DFT results

Ru(0001), with a full layer of H in fcc hollows, O atom (in C9H24NO3Si, which has no bond to the surface; bonded to C and Si; one of 3 alike) of reacted (3-aminopropyl)triethoxysilane (turned into C9H24NO3Si (with H from the slab, with no bond to the surface)), coverage 0.63 per nm² | r²SCAN on r²SCAN+rVV10 geometries (remark: other products may be lower) | Bader charge of O (ground state) -1.40 e | range of the initial-state O 1s shifts over the like atoms (highest less lowest) 0.44 eV
reaction Al(acac)(CH3)* → Al(acac)* + CH3* on Ni(111), acac: acetylacetonate | rev-vdW-DF2 (remark: this method missed its lab check; the barrier may be too low, as DFT didn't follow the whole path) | activation barrier from the adsorbed reactant 0.90 eV
exchange reaction MoO$_{2}$Br$_{2}$(g) + SiH$_{3}$N(CH$_{3}$)$_{2}$(g) → MoO$_{2}$(N(CH$_{3}$)$_{2}$)Br(g) + SiH$_{3}$Br(g) | ωB97X-D3(BJ) | activation entropy at 298 K and 1 bar (from separated reactants, singlet path) -199.4 J/(mol K) | zero-point contribution to the activation enthalpy (from separated reactants, singlet path) 5.9 kJ/mol
gas-phase reaction Zn(NHtBu)2 → Zn(NHtBu) + NHtBu | a collision-limit estimate on PBE0-D3(BJ) (remark: not checked against measurements) | log10 of an upper bound on the high-pressure rate constant in s⁻¹ (200 °C) -14.5 | log10 of an upper bound on the high-pressure rate constant in s⁻¹ (300 °C) -8.4 | log10 of an upper bound on the high-pressure rate constant in s⁻¹ (400 °C) -4.1
gaseous ZnEt2(PMe3), name: diethyl(trimethylphosphine)zinc | r²SCAN-D4//ωB97X-D3(BJ) (remark: not checked against measurements; the ion is at best metastable; a dipole-bound anion wouldn't show in this basis) | adiabatic electron affinity (the anion is in loosely held pieces) -0.48 eV
gaseous SiH2BrI, name: bromoiodosilane | ωB97M-V without VV10//ωB97X-D3(BJ) (remark: not checked against measurements) | mean static electronic polarizability 12.3 Å³
hydrogen-passivated Si(100)-2×1 surface with one hydrogen atom on each dimer atom, etch step (*Si)SiBr3 + HBr(g) → *SiH + SiBr4(g) (HBr breaking the last Si-Si back bond; once the site has reacted with 2 HBr), 1.18 nm² supercell | HSE06-D3(BJ)//r²SCAN+rVV10 (remark: its k-points omit Γ, so the gap may be too wide; may include the relief of strain in an etched pit) | calculated gap of the thin slab with its surface states (after the step, with any gaseous product gone) 2.28 eV | highest occupied level of the slab (after the step, with any gaseous product gone, relative to vacuum) -5.52 eV | lowest unoccupied level of the slab (after the step, with any gaseous product gone, relative to vacuum) -3.25 eV
amorphous Hf2Si2O5N2, reaction Si-O + H2O → Si-OH + H-O of one molecule with one Si-O bond, at one 1.59 Å bond picked as typical, with the attacked Si bonded to 3 O and 1 N, and the leaving O to 2 Si at an angle of 171° to the bond, at the transition state | r²SCAN+rVV10 (remark: a learned potential made the glass; other bonds change too; the highest of 2 saddles; the attacked bond doesn't fully break; a higher saddle may lie on the way) | Bader charge of the attacked Si 3.19 e | Bader charge of the leaving O -1.52 e | Bader charge of the molecule's O -1.32 e | Bader charge of the transferred H 0.66 e